Computed values

Calculations on La on Pd's site in Pd2Si (space group P-62m) (the lowest of the inequivalent sites, rich limits set by the pure elements or spontaneous vacancies, ignoring other compounds) with optB86b-vdW on r2SCAN geometries (remark: not checked against measurements) yield a defect formation energy of dissolved La, Pd-rich chemical potentials, bulk La reference of 0.30 eV and a defect formation energy of dissolved La, Si-rich chemical potentials, bulk La reference of -0.71 eV.
With HSE06 hybrid DFT, we obtain for Al replacing B complexed with O replacing N in hexagonal BN (at the measured lattice, charge 0, spin 1/2, about Cs symmetry, nucleus: Al with 3 N at 1.78 to 2.26 Å and 1 O at 1.88 Å, part of the defect, 2.34 Å from the atom with the most spin) (remark: the isotropic part lacks core polarization) a smallest-magnitude principal value of the ²⁷Al hyperfine tensor of 478 MHz, an aluminum-27 A-tensor principal value ranked second by magnitude of 482 MHz and a largest-magnitude principal value of the ²⁷Al hyperfine tensor of 573 MHz.
With r2SCAN-D4/SMD//B3LYP-D4 with no outer waters, we obtain for the aqueous conversion of [InI2(H2O)4]⁺ (distorted octahedral, singlet) to [InI2(H2O)3]⁺ (trigonal bipyramidal, singlet) (reaction balanced with liquid water) (remark: not checked against measurements) a ΔG° at 25 °C of 12.9 kJ/mol.
Calculations on H interstitial defect in a-In-Ga-Sn-Zn-O (In:Ga:Sn:Zn = 2:1:1:2 at.) (site average, EF at the conduction-band edge, referenced to ½H2) with r2SCAN meta-GGA (remark: a learned potential made the glass; not checked against measurements; some of its traps are shallow in r2SCAN, and may ionise in a larger cell) yield a defect formation energy, q = -1 of 0.99 eV.
With r2SCAN meta-GGA, we obtain for one additional He atom incorporated in an amorphous Ti35Si22N43 matrix (in one cell, at the most stable site, with nearby atoms N 2.35, Ti 2.42, N 2.45, N 2.46, Si 2.57, N 2.61, Ti 3.02, Ti 3.07 Å away, without zero-point energy) (remark: not checked against measurements; the glass itself settled at a site, which makes this unsure; a most stable site has a host atom moved to another place, and a lower one may have been missed; a learned potential made the glass) a minimum solution energy per He atom, referenced to gaseous He of 0.56 eV.
With r2SCAN+rVV10//rev-vdW-DF2, we obtain for the reaction TaH2(NH2)Cp2* → TaH2Cp2* + NH2* on N-terminated ε-TaN(10-11) (remark: this method puts whole depositions too far uphill; an adsorbate's ring lies on the surface, and has nearly left its metal) an energy change of the surface reaction, each species adsorbed on its own of -1.41 eV.
Calculations on cyclo-[CH2CH2CH2CH2CH2] on Al-terminated Ni2Al3(10-11) with detailed balance with unit sticking on rev-vdW-DF2 (remark: this method missed its lab check on binding energies) yield a log10 of the desorption rate constant in s⁻¹ at 200 °C of 11.4, a log10 of the desorption rate constant in s⁻¹ at 300 °C of 12.0 and a log10 of the desorption rate constant in s⁻¹ at 400 °C of 12.4.
Calculations on a surface Cu atom (bonded to 2 O, and to Cl of the adsorbate; level with the adsorbate-free surface's top heavy atom) beside reacted Si2Cl6 (split into Cl4Si2 (on Cu and O) and 2 × Cl (on Cu)) on Cu2O(111) (clean surface) (surface concentration Γ = 0.81 nm⁻²) with PBEsol ΔSCF on r2SCAN+rVV10 geometries (remark: its lab check passed, but had no case like this; another termination may be more stable; the surface is metastable, as it has a lower form; other products may be lower; less sure, as electrons probably drifted into a level that the hole pulls down; less sure for a transition metal in a compound) yield a copper 2p3/2 core-electron binding energy shift (ΔCEBE) from the same level in the substrate of -0.23 eV.